First-principles data

[Ge(H3SiO4)(H2O)3]⁺(aq) (seesaw, singlet, ligand bound by 1 O, protonated at O ×3; ligand, in any protonation state: silicate) was studied in ωB97M-V/SMD//B3LYP-D4 with no outer waters, where its HOMO energy equals -10.119 eV, its LUMO energy (may be a diffuse state) equals 0.572 eV, its continuum solvation energy equals -344.7 kJ/mol and its dipole moment (about the center of mass) equals 12.03 D.
Within DFT-HSE06, interstitial H (charge 0; as H on metal; nearest metals Zn at 1.7 Å, Ga at 2.2 Å, Zn at 2.8 Å, Ga at 2.8 Å and Ga at 3.0 Å) in amorphous InGaZnO4 (remark: not checked against measurements; a learned potential made the glass) is found to have an energy relative to the mean of the two neighbouring charge states (positive if this form is never stable, counting only the hydride at -1) of 2.10 eV.
S on O's site next to interstitial F in monoclinic HfO2 (space group P21/c) (charge 0, spin 1/2, on the O site with 3 Hf at a mean 2.08 Å, about C1 symmetry, nucleus: O with 3 Hf at 2.06 to 2.12 Å, 2.48 Å from the atom with the most spin) was studied in r2SCAN on HSE06 geometries (remark: this charge is never the stable one), where its quadrupole coupling eQVzz/h of ¹⁷O equals -1.23 MHz and its net spin on the atom (in its Voronoi cell) equals 0.110 electrons.
Within DFT-HSE06, Si on Hf's site near the interface of monoclinic HfO2(001) on amorphous SiO2 (in monoclinic HfO2, 5.8 Å from interface 1, at a 7-O coordinated site) (remark: one site in one model; a metastable level; its depth differs with its charge; this method missed its lab check; includes rebonding) is found to have a mass-weighted displacement ΔQ between the charge states (+1/0) of 12.2 amu^½ Å.
Within rev-vdW-DF2, an ordered monolayer of the amine C10H6F17N (R-NH2 → RNH2*, R = 1H,1H,2H,2H-perfluorodecyl) on pristine (111) facet of Pd (packing density 3.05 molecules/nm², 1 per supercell) (remark: r2SCAN+rVV10's magnetism here may be an artefact) is found to have a number of gauche bonds in the tails of 0 per cell, a mean number of bonds to the surface of 1 per molecule and a bond length from the molecule's N to the surface's Pd of 2.15 Å.
Within r2SCAN molecular dynamics, the recoil ejection of MgF4 from the surface of bare MgO(100) modified by 2:1 F-for-O replacement (2.8/nm²) (kick along the outward normal to the group MgF4 as a whole with ligands that it shared with its neighbours, which has 4 F-Mg bonds to the surface and whose Mg is outermost, 1.41 nm² cell at 0 K) (remark: not checked against measurements; the fragment may still share charge with the slab where its flight was stopped; the threshold for a recoil of one of its atoms alone could be quite different) is found to have a threshold recoil energy of 17.0 eV and a ratio of the threshold recoil energy to the frozen-atom removal energy of 1.03.
Within DFT-r2SCAN, gold diffusion via vacancies in RhAl (space group Pm-3m, #221) (Al-site substitutional–vacancy pair, vacancy also on the Al site) (remark: not checked against measurements; activation energies built on it missed their lab check) is found to have a migration barrier (in all three dimensions) of 2.65 eV and a top of the highest hop in which the guest moves (above the lowest guest-vacancy pair) of 2.65 eV.
Within DFT-r2SCAN, a freestanding 1.88-nm-thick (101)-oriented thin film of Os2Al3 (space group I4/mmm, #139) (31-layer slab, Al-terminated on both sides, outermost Al–Al interlayer spacing 0.59 Å before relaxation, transport along [1-1-1] at 300 K) (remark: not checked against measurements; magnetic here, unlike the bulk, perhaps spuriously; functionals differ widely on its moments) is found to have a ballistic conductance per width of 5.03 G₀/nm, a ballistic conductance per cross-sectional area of 0.207 ×10¹⁵ S/m², a ratio to the bulk's ballistic conductance per area of 0.691, a ratio to the bulk's conductivity (at the same constant relaxation time) of 0.491 and a share of the ballistic conductance in the majority spin channel of 50 %.
TS(RhCl3 + Cl2 → RhCl5, gas-phase oxidative addition) (on the S = 1 surface) was studied in ωB97X-D3(BJ), where its Cl-Cl distance (breaking bond) equals 2.20 Å, its Cl-Cl Mayer bond order (breaking bond) equals 0.76, its Rh-Cl distance (shorter forming bond) equals 2.29 Å, its Rh-Cl Mayer bond order (shorter forming bond) equals 0.67, its Rh-Cl distance (longer forming bond) equals 2.45 Å and its Rh-Cl Mayer bond order (longer forming bond) equals 0.50.
Within harmonic transition-state theory on RPBE//rev-vdW-DF2, SiBrI3(ads) → SiI3(ads) + Br(ads) on tetragonal MoSi2(110) (Mo/Si termination) (remark: the barrier may be too low, as DFT didn't follow the whole path) is found to have a log10 of the forward rate constant in s⁻¹ (200 °C) of 9.0, a log10 of the forward rate constant in s⁻¹ (300 °C) of 9.6, a log10 of the forward rate constant in s⁻¹ (400 °C) of 10.0, a log10 of the backward rate constant in s⁻¹ (300 °C, per site at unit coverages) of 3.0 and a log10 of the reaction probability per collision from the gas (300 °C) of 0.0.
OH adsorbed on Ir(111) precovered with 1.2 (EtCp) per nm² (1.61 nm² cell) was studied in r2SCAN+rVV10//rev-vdW-DF2 (remark: the same calculation in rev-vdW-DF2 missed its lab check on clean surfaces), where its formation energy (against H2O(g) and H2(g)) equals 0.06 eV.
the H2O + Hf(OH)(OSiH3)3 reaction yielding SiH3(OH) + Hf(OH)2(OSiH3)2 in water (in pure water, 1 M undissociated molecules, continuum solvation only) was studied in ωB97M-V/SMD//B3LYP-D4 (remark: checked against only a few measurements), where its Gibbs energy of reaction at 25 °C equals 14.5 kJ/mol and its electronic energy of reaction equals 32.4 kJ/mol.
Within DFT-r2SCAN, a Zn atom (neighbours O at 1.90, 1.99 and 2.00 Å; H at 1.68 Å; nearest metal Zn at 2.56 Å; 1.68 Å from the defect) at interstitial H (charge -1; as H on metal; nearest metals Zn at 1.7 Å, Zn at 1.7 Å, Zn at 2.6 Å, Ga at 2.7 Å and Zn at 2.7 Å) in amorphous Ga-Zn-O with Ga:Zn = 1:2 (remark: not checked against measurements; a learned potential made the glass; usually not the lowest form at this charge; without the cell's charged background, about 0.2 eV higher per unit of positive charge; with the core hole its sign may differ) is found to have an initial-state Zn 1s binding-energy shift (relative to its element's mean in the defect-free film) of 0.30 eV and an initial-state Zn 1s binding-energy shift (relative to the same atom without the defect) of -0.14 eV.
Within DFT-PBEsol, the band of the O-H stretch of hydrogen-bonded OH bonded to two Al (the higher in wavenumber of 2 such; one mode per cell) at the reacting site before the step O-SiMe3* + TiCl4 → O-TiCl3* + SiMe3Cl (earlier: SiMe3(NMe2) binds at O-H and loses NMe2 as HNMe2) on hydroxylated α-Al2O3(0001), with 15.3 bridging OH per nm² (1.4 nm² cell) (remark: such values missed their lab check in r2SCAN+rVV10) is found to have a harmonic wavenumber of 3674 cm-1.
Within HSE06 on r2SCAN geometries, an O atom (bonded to 2 Ga and 2 Zn; to 2 Ga and 1 Zn without the defect; 3.47 Å from the defect) at an O vacancy (charge +2; the missing O was bonded to 4 Zn; nearest metals Zn at 1.9 Å, Zn at 2.0 Å, Zn at 2.2 Å, Zn at 2.5 Å and Zn at 3.4 Å) in amorphous indium gallium zinc oxide with an atomic ratio of In:Ga:Zn = 1:1:4 (remark: such values missed their lab check; a learned potential made the glass; includes a lasting rearrangement of the glass) is found to have a quadrupole coupling C_Q of ¹⁷O of -3.68 MHz.
Within HSE06 on r2SCAN geometries, an O atom (bonded to 4 In; 2.91 Å from the defect) at interstitial H (charge +1; as a hydroxyl; nearest metals Ga at 2.3 Å, In at 2.4 Å, Ga at 2.6 Å, In at 3.0 Å and In at 3.4 Å) in amorphous In-Ga-O with In:Ga = 2:1 (remark: such values missed their lab check; a learned potential made the glass) is found to have a quadrupole coupling C_Q of ¹⁷O of -1.85 MHz.
Al on Si's site next to C on N's site in β-Si3N4 (space group P63/m) (in its lowest form at each charge) was studied in DFT-HSE06 (remark: the pair may not be bound; the supercell may bias an open shell's anisotropy; not checked against measurements), where its change in formation energy at a hydrostatic volume change of -1.5% (charge -1, Fermi level at the valence band top) equals 204 meV, its change in formation energy at a hydrostatic volume change of +1.5% (charge -1, Fermi level at the valence band top) equals -203 meV, its change in formation energy at -2% biaxial strain in the (001) plane (charge -1, Fermi level at the valence band top) equals 324 meV, its change in formation energy at +2% biaxial strain in the (001) plane (charge -1, Fermi level at the valence band top) equals -340 meV, its change in formation energy at -1% strain under uniaxial stress along [100] in the most favourable orientation (charge -1, Fermi level at the valence band top) equals 29 meV and its change in formation energy at +1% strain under uniaxial stress along [100] in the most favourable orientation (charge -1, Fermi level at the valence band top) equals -62 meV.
SiHCl2 adsorbate on Co/Si-terminated CoSi(100) with a preadsorbed iPr-amd density of 1.3 nm⁻² (1.56 nm² cell, iPr-amd: N,N'-diisopropylacetamidinate) was studied in optB88-vdW//rev-vdW-DF2 (remark: the same calculation in rev-vdW-DF2 missed its lab check on clean surfaces; the clean surface's cell may differ in width), where its change in adsorption energy from the clean surface (positive if weaker) equals -0.29 eV.
An O atom (bonded to 1 In and 2 Zn; to 2 In and 2 Zn without the defect; 3.93 Å from the defect) at an O vacancy holding one H (charge -1; as H on metal; the missing O was bonded to 1 In and 3 Zn; nearest metals Zn at 1.3 Å, In at 2.0 Å, Zn at 2.1 Å, Zn at 2.3 Å and Zn at 3.1 Å) in amorphous In-Zn oxide (In:Zn = 1:3) was studied in HSE06 on r2SCAN geometries (remark: such values missed their lab check; a learned potential made the glass; it may ionize in a larger cell; metals trap two of the electrons, and in HSE06 such forms are almost never as stable as charge +1), where its quadrupole coupling C_Q of ¹⁷O equals 3.78 MHz.
Within DFT-PBEsol, a coherent, periodic (001) multilayer of perovskite-phase SrTiO3 and SrHfO3 ((1,3) stacking, σ = 0, Pc, pseudocubic setting, a ≤ b) (remark: the same calculation in r2SCAN+rVV10 missed its lab check; the cell is polar, so this may be a frozen ferroelectric's response; omits the quantum motion that keeps real SrTiO3 non-polar) is found to have a soft-mode frequency along a of 166 cm-1, a soft-mode frequency along b of 166 cm-1, a soft-mode frequency along c of 83 cm-1, a soft-mode share of the ionic permittivity along a of 0.07, a soft-mode share of the ionic permittivity along b of 0.07 and a soft-mode share of the ionic permittivity along c of 0.11.
Within PBEsol on HSE06 geometries, a pair made of the lithium interstitial and substitutional aluminum on the silicon site in α-quartz SiO2 (space group P3221, #154) (charge +1, spin 1/2, about C1 symmetry, nucleus: O with 1 Si at 1.61 Å, 1 Al at 1.73 Å and 1 Li at 1.96 Å, 2.76 Å from the atom with the most spin) (remark: HSE06, which gave the structure, may spread the hole too far) is found to have an isotropic ¹⁷O hyperfine coupling a of -2.23 MHz, an axial ¹⁷O hyperfine coupling b (A∥ = a + 2b) of -15.2 MHz, a quadrupole coupling eQVzz/h of ¹⁷O of -2.99 MHz and a net spin on the atom (in its Voronoi cell) of 0.095 electrons.
Within LAK on r2SCAN geometries, a Zn atom (bonded to 4 O; 3.74 Å from the defect) at an O vacancy (charge +2; the missing O was bonded to 2 Ga and 1 Zn; nearest metals Ga at 2.7 Å, Ga at 3.2 Å, Ga at 3.3 Å, Zn at 3.4 Å and Ga at 3.5 Å) in amorphous Ga-Zn oxide (Ga:Zn = 1:1) (remark: such values missed their lab check; a learned potential made the glass; includes a lasting rearrangement of the glass) is found to have a quadrupole coupling C_Q of ⁶⁷Zn of 26.9 MHz.
Within r2SCAN with a full core hole, an O atom (neighbours In at 2.07 Å (which has 5 O), In at 2.13 Å (6 O), In at 2.14 Å (6 O), In at 2.30 Å (6 O)) in amorphous In-Ga-Zn oxide (In:Ga:Zn = 2:3:1) (defect-free, quenched sample 4, 1 eV broadening, energy scale calibrated to ZnO's measured peak) (remark: such values missed their lab check; a learned potential made the glass) is found to have an onset of the O K-edge absorption (where the cross-section reaches 0.25 Mb) of 531.89 eV, a centroid of the O K-edge absorption (over 528 to 548 eV) of 538.46 eV, a peak energy of the O K-edge absorption (1st of 4 peaks) of 533.4 eV, a peak energy of the O K-edge absorption (2nd of 4 peaks) of 538.5 eV, a peak energy of the O K-edge absorption (3rd of 4 peaks) of 540.2 eV and a peak energy of the O K-edge absorption (4th of 4 peaks) of 543.2 eV.
Within ωB97M-V/SMD//B3LYP-D4, the reaction of HF(aq) with the low-k SiOCH model cluster Si(CH3)F2-OSiH3 that cleaves the Si–O bond (3 additional explicit H₂O, etchant at 1 mol L⁻¹, associative reaction path) (remark: this method missed its lab check) is found to have a Gibbs energy barrier at 25 °C (largest rise from the reactants or any minimum reached first) of 52.0 kJ/mol, a log10 of the Eyring rate per bond in s⁻¹ (25 °C, 1 mol/L of etchant) of 3.7 and a log10 of the second-order Eyring rate constant per bond in L mol⁻¹ s⁻¹ (25 °C, dilute limit) of 3.7.